formula & symmetry & system & method & remark & result \\
\hline
reduced-density amorphous InGaZnO$_4$ (ρ = 5.24 g cm⁻³) & - & In atom (bonded to 5 O; 3.47 Å from the defect) at interstitial H (charge -1; as a hydroxyl; nearest metals Zn at 2.7 Å, In at 2.7 Å, Ga at 3.0 Å, Ga at 3.1 Å and In at 3.2 Å) & DFT (r2SCAN) & such values missed their lab check, which had only other elements; a learned potential made the glass; metals trap two of the electrons, and in HSE06 such forms are almost never as stable as charge +1; includes a lasting rearrangement of the glass & indium-115 quadrupolar coupling C_Q 216 MHz; EFG tensor asymmetry 0.81 \\
step IrO(L)* → Ir(L)* + O* on Ir(111) (L = N,N'-dimethylacetamidinate) & - & Me-amd: N,N'-dimethylacetamidinate & rev-vdW-DF2 & this method missed its lab check; the barrier may be far too high, as the path may not begin at the reactant's lowest pose & forward barrier E$_a$,fwd, referenced to the adsorbed reactant 1.08 eV \\
untwisted (0°) bilayer of HfS$_2$ atop ZrS$_2$ with the bottom-to-top stacking sequence AbC BcA & - & stacking listed bottom to top, anions in uppercase, layers strained to a common in-plane lattice constant & rev-vdW-DF2 & not checked against measurements & energy of the valence band top measured from the vacuum level above -6.517 eV; CBM energy referenced to the top-surface vacuum level -5.555 eV \\
monoclinic hafnium oxide & #14 & osmium-on-hafnium substitution, net spin moment: 2 μB for charge 0, 1 μB for charge -1 & r²SCAN + one-dimensional multiphonon theory with HSE06 coupling & the host also self-traps holes; from an extrapolated curve; other routes probably dominate; such values missed their lab check badly, and real capture can be far faster & direct MPE hole capture cross section at room temperature (initial charge -1) 1.8e-24 cm² \\
V_MoV_Te vacancy complex on adjacent sites in freestanding monolayer 2H-MoTe$_2$ & - & - & hybrid DFT (HSE06) & not checked against measurements & formation energy when neutral (from bcc Mo and solid Te) 4.92 eV; E^f(q = 0) at the Mo-rich limit 4.42 eV; E^f(q = 0) at the Te-rich limit 3.92 eV \\
scandium-doped ZrO$_2$ in the polar Pca2_1 phase, Sc on 6.25% of cation sites with compensating V_O on 1.56% of O sites & - & single-domain (111) epitaxial film at +1% in-plane biaxial strain, single Zr$_{30}$Sc$_2$O$_{63}$ SQS, 1 ∥ long axis, 3 ∥ polarization defined relative to the fluorite phase & r²SCAN+rVV10 & - & clamped-ion term e33^(0) 0.61 C m⁻²; piezoelectric tensor component e33, internal-displacement contribution -1.87 C m⁻²; clamped-ion elastic stiffness constant c33 413 GPa \\
clean (111) surface of copper & - & full inhibitor layer of trichloro(propyl)silane (bound by Si(nPr)Cl3 → SiC3H7Cl2* + Cl*), inhibitor coverage 2.0 nm⁻² (molecules), 1.48 nm² cell & RPBE//r²SCAN+rVV10 & r2SCAN+rVV10 missed its lab check on layers' densities and losses & layer-averaged reaction energy per molecule 0.79 eV; ΔE$_{rxn}$ for re-adsorbing the most weakly bound molecule 1.11 eV \\
Cu at the Rh(111)/TaN(0001) coincidence interface with Ta-terminated WC-type TaN & - & one solute per 1.00 nm² of interface, lattice-matched at 16:13 surface cells with a 13.9° twist, mismatch strain of 1.5% and 1.5% taken up by TaN & DFT-PBEsol & the same calculation in r2SCAN missed its lab check; an idealized interface, with no sites tried inside the TaN; the conductor would break within itself first & solute-induced change in the work of separation per solute atom in the Rice-Wang model, solute on the TaN side after fracture (negative = embrittling) -0.24 eV \\
gaseous SnCl3(NH2) & - & name: amidotrichlorotin & ωB97X-D3(BJ) & - & minimum center–ligand bond length r(Sn–Cl) 2.284 Å; longest Sn(center)–Cl(ligand) distance 2.297 Å; r(Sn-N) 1.986 Å; smallest chlorine–tin–chlorine angle 107 deg; widest Cl–Sn–Cl angle 110 deg; smallest angle subtended at tin by its chlorine and nitrogen neighbours 108 deg \\
ionizing collision of an electron with a free SiH$_2$Cl molecule producing SiHCl + H⁺ + 2e & - & - & PBE0-D3(BJ)//ωB97X-D3(BJ) & not checked against measurements & 0 K thermochemical threshold energy 16.22 eV \\
amorphous Si$_3$N$_4$ film surface with NH$_2$ and NH site densities of 4.3 and 4.3 nm⁻², respectively & - & reaction NH2* + CF3C2H4SH → C3H4F3S* + NH3, at a gas pressure of 10 Pa, in a 1.16 nm² simulation cell & transition-state theory on ωB97M-V//r²SCAN+rVV10 & not checked against measurements; its edge-sharing tetrahedra may be unusually reactive; one patch of a glass that a learned potential made; the slab has a lower form & E$_A$ (Arrhenius) for volatile product desorption at 250 °C 0.42 eV; log10(k$_{des}$/s⁻¹) of the gaseous product at 250 °C 10.7 \\
calcium monosilicide & #63 & substitutional Si (Si_Ca) in the off-centre configuration & RPBE + dilute-defect thermodynamics & not checked against measurements & E$_f$,eff (low T, stoichiometric composition) 1.98 eV \\